First-principles data

Co monomer on Cu(111) with a quarter of the first-layer atoms replaced by W by PBEsol (remark: not checked against measurements; the adatom is metastable, as it's lower once it enters or rearranges the surface; it may sink or react before it hops; functionals disagree on its spin; the added element's arrangement is assumed) → hopping diffusion barrier in the easiest direction 0.318 eV, barrier for exchange with a surface atom 0.614 eV
single Cu adatom on 3% biaxially tensile-strained Pt(111) by RPBE (remark: not checked against measurements) → hopping diffusion barrier in the easiest direction 0.177 eV
single W adatom on 1.5% biaxially tensile-strained Au(111) by PBEsol (remark: not checked against measurements; the adatom is metastable, as it's lower once it enters or rearranges the surface) → hopping diffusion barrier in the easiest direction 0.138 eV, barrier for exchange with a surface atom 0.244 eV
single Co adatom on Cl-covered Rh(111) (θ_Cl = 0.25 ML) by PBEsol (remark: not checked against measurements; the added element's arrangement is assumed) → hopping diffusion barrier in the easiest direction 0.358 eV